* Ca3CdON2 (P4/mmm): r2SCAN meta-GGA volume 16 Å3/atom
* Ba2PdPtZn6 (Fm-3m): r2SCAN meta-GGA colour parameter L* 72, a* 0.00, CIELAB b* -9, CIELAB chroma C* 9
* NaZnInCl6 (P-31c): r2SCAN+rVV10 average QTAIM charge of Na 0.89 e, average QTAIM charge of Zn 1.24 e, average QTAIM charge of In 1.76 e, average QTAIM charge of Cl -0.65 e
* CeIrH4 (C2/c): r2SCAN meta-GGA abs(m_spin) on Ce (SOC) 0.96 μ_B